1. plutonium nickel carbide (PuNiC₂) [Amm2], (010) facet, 4.5 Å film: DFT (PBEsol) density of states N(E) averaged over approximately EF ± 0.2 eV 2.014 states/eV per atom, spin polarization ratio near the Fermi energy 79.05 %, maximum atom-resolved spin moment 4.449 μB
2. Ti₃Ru intermetallic [Immm], (010) facet, 6.7 Å film: rMS-RPBEl density of states N(E) averaged over approximately EF ± 0.2 eV 1.347 states/eV per atom
3. strontium platinum silicide (Sr₂Pt₄Si₃) [I4̄m2], (100) facet, 4.1 Å film: HSE06 hybrid DFT density of states N(E) averaged over approximately EF ± 0.2 eV 0.365 states/eV per atom
4. LaIrSbO [P4/nmm], (100) surface, 10.5 Å film: DFT-LDA density of states N(E) averaged over approximately EF ± 0.2 eV 0.308 states/eV per atom